According to DFT (PBEsol), Be2Cd2STe3 in Pmm2 has a bulk elastic modulus of 55 GPa.
According to SG4, tetragonal CsAlTe$_2$ in #140 has a bulk elastic modulus of 18 GPa.
At the HISS level, tetragonal LaZnSn$_2$ in #129 shows a bulk elastic modulus of 62 GPa.
At the DFT (PBEsol) level, triclinic BaAl$_2$SiSe$_6$ in #1 shows a bulk elastic modulus of 31 GPa.
At the PET-OMAD-S (machine-learned potential) level, B2 CoGa (at 3 GPa) shows a bulk elastic modulus of 196 GPa.
At the HSE06 hybrid DFT level, tetragonal Zn$_2$Sc$_2$Zr in #139 shows a bulk elastic modulus of 75 GPa.
At the HSE06 hybrid DFT level, monoclinic MgBiS$_2$I in #12 shows a bulk elastic modulus of 34 GPa.
At the PBE0+SOC level, Cs2CaH2F2 in I4/mmm shows a bulk elastic modulus of 23 GPa.
At the PET-MAD-S 1.6+D3(BJ) (machine-learned potential) level, orthorhombic K$_5$H$_4$F in #71 shows a bulk elastic modulus of 18 GPa.
At the SevenNet-0 (machine-learned potential) level, BSi2As in I-42d shows a bulk elastic modulus of 80 GPa.
According to PET-OMat-S (machine-learned potential), monoclinic Y$_4$Hf$_3$ZrPb$_4$ in #12 has a bulk elastic modulus of 66 GPa.
At the HSE06 hybrid DFT level, trigonal Sr$_3$Cu$_2$Mg$_2$P$_4$ in #164 shows a bulk elastic modulus of 63 GPa.
According to HSE06 hybrid DFT, La3YO in Pm-3m has a bulk elastic modulus of 53 GPa.
According to DFT (PBEsol), tetragonal AgGaCl$_4$ in #82 has a bulk elastic modulus of 6 GPa.
According to r2SCAN meta-GGA, rhombohedral Ba$_2$In$_3$Ge in #166 has a bulk elastic modulus of 39 GPa.
At the DFT-LDA level, SnGe2SeTe2 in P3m1 shows a bulk elastic modulus of 45 GPa.
According to PET-OMAD-S (machine-learned potential), monoclinic Ti$_6$Ga$_2$BC in #12 has a bulk elastic modulus of 134 GPa.
At the PET-OMAD-S (machine-learned potential) level, trigonal Zn$_2$Hg$_4$STe$_5$ in #156 shows a bulk elastic modulus of 45 GPa.
According to PET-OMat-S (machine-learned potential), tetragonal TiPd$_2$Cu in #139 has a bulk elastic modulus of 158 GPa.
According to PET-OMAD-S (machine-learned potential), monoclinic WVN in #10 has a bulk elastic modulus of 276 GPa.
At the PET-OMAD-S (machine-learned potential) level, stannite Cu2HgGeTe4 in I-42m shows a bulk elastic modulus of 51 GPa.
At the DFT-LDA level, cubic HfCuSn in #216 shows a bulk elastic modulus of 138 GPa.
At the DFT (PBEsol) level, monoclinic Ga$_2$Si$_2$O$_7$ in #12 shows a bulk elastic modulus of 185 GPa.
At the DFT-LDA level, B2 ScPt in #221 shows a bulk elastic modulus of 162 GPa.